r2SCAN predicts that Cu3Rh2Pt (P3m1) has a ρ$_{0λ}$ along c of 10.51 10⁻¹⁶ Ω m².
r2SCAN predicts that Zr2WV3 (R-3m) has a ρ$_{0λ}$ along c of 8.996 10⁻¹⁶ Ω m².